Calculated properties

We ran DFT-PBEsol on MnAu7 (space group I4/mmm) and found that its K0 is 165 GPa.